Computed values

| crystal | symmetry | theory | result |
|---|---|---|---|
| AgCa2Si2 | C2/m | DFT-r2SCAN | specific surface energy of the easiest face in its most favourable termination 0.68 J/m²; Φ (lowest-energy face, lowest-energy termination) 2.73 eV |
| BeRbPO4 | Pna21 | DFT-HSE06 | net magnetic moment μ 0.00 μB/atom |